DFT results

With r2SCAN, we obtain for the (311) surface of ScVRu2 [P4/mmm] a surface formation energy of 2.34 J m⁻². Calculations on the (10-10) surface of ZnScZr2N2 [P63/mmc] with r2SCAN yield a surface formation energy of 1.39 J m⁻².